Crystal  Symmetry  Functional  Result
TaNiP  Pnma  DFT (r2SCAN)  P rms displacement from equilibrium along a, ⟨u_a²⟩^(1/2), at 298 K 0.059 Å; rms vibrational amplitude of P in the b direction at 298 K 0.057 Å; rms displacement of P along c at 298 K 0.065 Å
B2 Cs2 Li1 Nd1 O6  Pbcm  DFT (r2SCAN)  Cs rms displacement from equilibrium along a, ⟨u_a²⟩^(1/2), at 298 K 0.154 Å; rms vibrational amplitude of Cs in the b direction at 298 K 0.107 Å; rms displacement of Cs along c at 298 K 0.132 Å; Li rms displacement from equilibrium along a, ⟨u_a²⟩^(1/2), at 298 K 0.100 Å; rms vibrational amplitude of Li in the b direction at 298 K 0.127 Å; rms displacement of Li along c at 298 K 0.107 Å
chromium molybdenum selenide (Cr<sub>3</sub>MoSe<sub>8</sub>)  Pm  r2SCAN+rVV10  Se rms displacement from equilibrium along a, ⟨u_a²⟩^(1/2), at 298 K 0.086 Å; rms vibrational amplitude of Se in the b direction at 298 K 0.085 Å; rms displacement of Se along c at 298 K 0.087 Å
magnesium gallium aluminum telluride (MgGaAlTe<sub>4</sub>)  I-4  r2SCAN+rVV10  rms displacement of Te along c at 298 K 0.117 Å; root mean square atomic displacement (Te, ⊥ c, 298 K) 0.118 Å